Calculated properties

[r2SCAN] alpha-quartz SiO2, Au_Si center, net spin 1 μB at charge -2 and 0 μB at charge -3, in a metastable form at charge -2 (remark: an unsure charge correction; such values missed their lab check): full width at half maximum of the emission band at 0 K for hole capture at charge -3 = 0.53 eV
[optB88-vdW//rev-vdW-DF2] ligand-dissociation step Ru(CH3C(CH)CHC(CH2)CH3)* ⟶ Ru* + CH3C(CH)CHC(CH2)CH3* at the Ru(0001) surface (remark: this method puts whole depositions too far uphill): reaction energy relative to isolated adsorbed species, without coadsorbate interactions = -0.30 eV
[r2SCAN] amorphous InGaZnO4 (cooled at 3 K/ps), Ga atom (with a share of the trapped electrons; neighbours O at 1.88, 1.93 and 1.96 Å; nearest metal Zn at 2.66 Å; 1.68 Å from the defect) at an O vacancy (charge 0; the missing O was bonded to 1 Ga and 2 Zn; nearest metals Zn at 1.5 Å, Ga at 1.7 Å, Zn at 1.9 Å, Zn at 3.2 Å and Zn at 3.5 Å) (remark: not checked against measurements; a learned potential made the glass; with the core hole its sign may differ): initial-state Ga 1s core-level shift (CLS) from the mean Ga binding energy in the defect-free film = -0.10 eV, initial-state contribution to the Ga 1s binding energy shift, referenced to the same atom with no defect present = 0.17 eV
[LC-ωPBE-D3(BJ)/SMD//B3LYP-D4] aqueous cleavage of the Si-O bond of SiH(SiH3)2-OH (a cluster model of silicon) by HF with H3O⁺, 3 further explicit waters, etchant at 1 mol/L, its parts already together, associative path (remark: this method missed its lab check): complexation free energy at 25 °C (reactant complex minus separated reactants) = 27.6 kJ mol⁻¹, ΔG‡(TS1) relative to separated reactants (Si–F formation + 3 H transfers, 25 °C) = 43.1 kJ mol⁻¹, relative Gibbs energy of the intermediate adduct (25 °C, separated reactants taken as zero) = 24.6 kJ mol⁻¹, ΔG_PC relative to isolated reactants (T = 25 °C) = 7.2 kJ mol⁻¹
[ωB97M-V//ωB97X-D3(BJ)] dissociative electron ionisation of an isolated SiFI3 molecule into SiI3⁺, atomic fluorine and 2 outgoing electrons (remark: not checked against measurements): thermodynamic threshold (T = 0 K) = 13.40 eV
[HSE06] N adatom on freestanding monolayer 1T-HfS2 (remark: the same atoms are lower as another defect; not checked against measurements): binding energy of the free neutral atom to the sheet (positive if bound) = 1.50 eV
[r2SCAN] tetragonal (P42/nmc) Hf0.5Zr0.5O2 co-doped with Al on 3.12% and Ga on 3.12% of the cation sites, with compensating vacancies on 1.56% of the O sites, stress-free, one quasi-random Hf15Zr15AlGaO63 cell (remark: the same calculation in r2SCAN+rVV10 missed its lab check): energy relative to the polar o-phase (Pca2_1) = 12.0 meV per formula unit
[LDA + Landauer transport] Co_Ni substitution at the Σ3 (112)[1-10] STGB in CsCl-type NiAl, 2.49 solute atoms per nm² (remark: the same calculation in r2SCAN missed its lab check on pure metals' clean boundaries; the solute hardly binds there; the solute's site lies off the boundary plane; what a magnetic solute adds depends strongly on the functional; the functionals differ on the solute's moment; may not be converged; its magnetic state is unsure): solute contribution to the specific grain boundary resistance = 0.072 fΩ m², area-normalized resistance = 0.346 fΩ m², average reflection probability R = 26.7 %, ballistic Landauer conductance per unit area = 0.7708 ×10¹⁵ S/m²
[RPBE] TiSi2 [Cmcm], vacancy-mediated Si self-diffusion jump, 3.13 Å jump with fractional vector 0.5, -0.19, 0, from the 4c Si site whose nearest neighbor is Si at 2.38 Å to the 4c Si site whose nearest neighbor is Si at 2.51 Å (remark: not checked against measurements): energy barrier E_b = 1.36 eV, migration energy of the reverse jump, E_m,rev = 1.62 eV
[r2SCAN+rVV10] 2H-MoSe2 (P63/mmc) with N on 1.56% of the Se sites (5.0×10²⁰ cm⁻³), bulk layered crystal, periodic array of neutral dopants, at the undoped r2SCAN+rVV10 lattice, site symmetry 3m (remark: not checked against measurements): average N nearest-neighbor distance = 2.000 Å, N offset from the regular lattice position = 0.77 Å, magnetic moment per dopant atom = 0.81 μ_B, ⟨d_NN⟩ of the replaced atom in the pure host = 2.530 Å
[HSE06] WO3 [P21/c], F on O's site, on the 4e site with 2 W neighbours at a mean 1.91 Å, with the pure elements as reservoirs (remark: not checked against measurements): formation energy with the Fermi level at midgap = -2.27 eV, stable charge state q at midgap E_F = 1 e, E_form at the VBM (q = +1) = -3.82 eV, E_form at the VBM (q = 0) = -0.93 eV
[r2SCAN ΔSCF on r2SCAN+rVV10 geometries] amorphous HfO2 with 6.7 OH groups/nm², surface Hf atom (bonded to 6 O, and to N of the adsorbate; 1.4 Å below the adsorbate-free surface's top heavy atom) beside intact adsorbed Zr(NMe2)4, coverage 0.84 per nm² (remark: its lab check passed, but had no case like this; one small patch, and a learned potential made the glass; at best metastable, as a reacted form is lower; a bond of the surface opens; less sure for a transition metal in a compound): hafnium 4f7/2 core-electron binding energy shift (ΔCEBE) from the same level in the substrate = 0.55 eV, Hf 4f7/2 core-level shift excluding final-state screening, relative to the same line of the substrate = 0.43 eV, final-state component of the Hf 4f7/2 CLS (referenced to the substrate line) = 0.12 eV
[ωB97M-V/SMD//B3LYP-D4 with no outer waters] aqueous conversion of [Si(H2SiO4)(H3SiO4)(OH)2]⁻ (tetrahedral, singlet, ligand bound by 2 O, protonated at O ×5) to [Si(H3SiO4)2(OH)3]⁻ (trigonal bipyramidal, singlet, ligand bound by 2 O, protonated at O ×6), balanced by liquid water; ligand, in any protonation state: silicate (remark: not checked against measurements): ΔG°(25 °C) = 31.9 kJ mol⁻¹
[r2SCAN+rVV10] SiH2Me2 adsorbed on hydroxylated α-Al2O3(0001), with 15.3 bridging OH per nm², coverage 0.73 per nm², intact: surface distortion energy = 0.01 eV, deformation energy of the adsorbate = 0.01 eV, interaction energy of the strained adsorbate and surface in the distortion/interaction analysis = -0.43 eV, change in nonlocal dispersion energy on adsorption = -0.24 eV
[PBEsol] perovskite SrTiO3 with 1 substitutional Zn_Ti and 1 V_O in 8 formula units, lowest arrangement found, stress-free, space group P1, pseudocubic axes a ≤ b ≤ c (remark: the same calculation in PBEsol on the r2SCAN+rVV10 structure missed its lab check): a-axis high-frequency permittivity ε_∞ = 5.74, high-frequency dielectric constant along b = 5.81, ε_∞ along c = 5.87
[ωB97X-D3(BJ)] gaseous LuMe2, name: dimethyllutetium: Hirshfeld charge on Lu = 0.61 e, q_Hirshfeld per Me ligand = -0.31 e, Hirshfeld atomic spin population of lutetium = 0.90, Hirshfeld spin population per CH3 ligand = 0.05
[HSE06] V_O defect in the interface region of a-Al2O3 on a-InGaZnO4, 6.4 Å into the amorphous InGaZnO4 from interface 1, at a site bonded to 2 In + 2 Zn (remark: one site in one model; one charge is only metastable; the glass itself may hold the carrier; the defect moves or rebonds away from this site; not converged with the cell's size; a lower structure may be missing; this method missed its lab check): trap energy E_T − E_V for the +2/+1 transition, with respect to the a-InGaZnO4 valence band = 3.53 eV, separation between the amorphous InGaZnO4 conduction-band edge and the +2/+1 trap level, E_C − E_t = -0.91 eV, trap energy E_T − E_V for the +2/+1 transition, with respect to the a-Al2O3 valence band = 3.08 eV, separation between the amorphous Al2O3 conduction-band edge and the +2/+1 trap level, E_C − E_t = 2.36 eV, trap energy E_T − E_V for the +2/0 transition, with respect to the a-InGaZnO4 valence band = 2.97 eV, separation between the amorphous InGaZnO4 conduction-band edge and the +2/0 trap level, E_C − E_t = -0.35 eV
[scalar-relativistic Hartree-Fock] an isolated pair of neutral As and Y atoms, lowest electronic state found, classical scattering by the repulsive part of the potential, by centre-of-mass energy (remark: not checked against measurements): transport cross section at 100 eV = 4.67 Å², transport cross section at 300 eV = 2.80 Å², transport cross section at 1000 eV = 1.47 Å², transport cross section at 3000 eV = 0.781 Å²
[r2SCAN+rVV10] a shorted capacitor of tetragonal (P4mm) BaTiO3 (001) between V(001) electrodes, 17 cation planes thick, ending in TiO2, bcc V strained to fit the film, abrupt single-domain model (remark: not checked against measurements; the electrode is strained by up to 5.9%): mid-film ε_⊥ (vs. bulk clamped to the film's in-plane lattice) = -0.2 %
[harmonic transition-state theory on RPBE//rev-vdW-DF2] the reaction CH3CH2CH2CH3* → CH3CH2CH2CH2* + H* on Si-terminated hexagonal MoSi2(10-11): log10 of the reverse rate constant in s⁻¹ at 300 °C, per site at unit coverages = -1.2, log10 of the reactive sticking coefficient at 300 °C = -19.3
[RPBE//rev-vdW-DF2] CCC on the Si-terminated (110) surface of Mo5Si3 (remark: the same calculation in rev-vdW-DF2 missed its lab check): ΔE_form (ref. CH4(g) and H2(g)) = 5.81 eV
[r2SCAN] non-crystalline In–Ga–Zn oxide with [In]:[Ga]:[Zn] = 5:1:3, Ga atom (bonded to 4 O; 3.49 Å from the defect) at an O vacancy (charge +2; the missing O was bonded to 1 Ga and 2 Zn; nearest metals Zn at 2.4 Å, Zn at 2.5 Å, Ga at 2.7 Å, In at 2.9 Å and Ga at 3.4 Å) (remark: such values missed their lab check; a learned potential made the glass): nuclear quadrupole coupling constant C_Q of ⁷¹Ga = 24.8 MHz, EFG asymmetry parameter η = 0.75
[B2GP-PLYP-D3(BJ)//ωB97X-D3(BJ)] the gas-phase dissociative electron attachment e⁻ + RuH(PF3) → RuH⁻ + PF3 (remark: not checked against measurements): thermodynamic threshold (T = 0 K) = 1.73 eV
[PBEsol ΔSCF on r2SCAN geometries] monoclinic HfO2(010) between TiN(001) electrodes, mean line of the regular N atoms inside the electrode in a stack (remark: one small model of the interface; the stack has a lower, rebuilt form): N 1s core-electron binding energy (CEBE) from the Fermi level, with one-line calibration to experiment = 397.26 eV